First-principles data

The point defect Al_Zn in Mg2ScZn in No. 99 (1 in 8) was studied in r²SCAN, where its density of states within about 0.4 eV of the Fermi level equals 0.620 states/eV per atom. The point defect Ge_Te in magnesium telluride in No. 216 (1 in 16) was studied in AM05, where its net spin moment of the cell equals 1.999 μB and its largest spin moment on one atom equals 0.531 μB. In the lab, SnO2 (P42/mnm) shows a band gap of 3.6 eV (n-type). Within HSEsol, rutile tin dioxide (101) in No. 136 (10.7 Å film) is found to have a calculated band gap of 2.23 eV. Within PBEsol, Ga3BN2As2 in Cm is found to have a density of states within about 0.4 eV of the Fermi level of 0.076 states/eV per atom. Within r²SCAN, the point defect Se_Te in Ba2CuTeO6 in No. 139 (1 in 4) is found to have a net spin moment of the cell of 3.999 μB and a largest spin moment on one atom of 0.698 μB. Within BLYP, Pd6Ga8Al (0001) in No. 148 (10.3 Å film) (remark: doubtful) is found to have a density of states within about 0.2 eV of the Fermi level of 0.440 states/eV per atom. The point defect Vac_O⁰ (site 1 of 2) in LiCO2 in No. 14 (32-atom cell, from the pure elements) was studied in MACE-MPA-0 (machine-learned potential), where its defect formation energy equals 4.73 eV. The point defect Vac_Al⁰ (next to 6 Al, 3 Co and 3 Cu) in CoCu2Al4 in No. 166 (28-atom cell) was studied in PBEsol, where its density of states within about 0.4 eV of the Fermi level equals 0.466 states/eV per atom, its spin polarisation near the Fermi level equals -10.69 %, its net spin moment of the cell equals 2.502 μB and its largest spin moment on one atom equals 0.806 μB. The point defect Vac_Si⁰ in Lu5Si3 in No. 193 (32-atom cell) was studied in HSE06, where its density of states within about 0.4 eV of the Fermi level equals 0.448 states/eV per atom. Within PBEsol+DMFT, WVS4 in Pmma is found to have a largest lasting moment of a d shell in the paramagnet of 0.296 μB, a largest instantaneous moment of a d shell of 1.800 μB and a mass enhancement of the quasiparticles of 1.222. The point defect In_Si in reidite (zirconium silicate) (1 in 10) was studied in LDA, where its net spin moment of the cell equals 0.971 μB and its largest spin moment on one atom equals 0.063 μB. MnFe2Ga in No. 71 was studied in LDA (remark: doubtful: it includes the strain energy of another functional's geometry), where its energy of formation equals -0.04 eV per atom. The point defect Vac_Te⁰ in Zr3SSe4Te in No. 156 (36-atom cell, from the pure elements) was studied in r²SCAN (remark: doubtful: it includes the strain energy of another functional's geometry), where its defect formation energy equals 2.81 eV. Within r2SCAN+rVV10, a sheet of Ag2HfCl6 in P-31m (4 layers) is found to have an ionization potential of 7.04 eV. SrScAgTe3 (001) in No. 11 (9.5 Å film) was studied in AM05, where its ionization potential equals 4.97 eV. An ultrathin sheet of Ti2ZrMoTe8 in No. 10 (1 layer) was studied in HSE06 (remark: not the ground state; doubtful), where its spin polarisation near the Fermi level equals 54.91 %.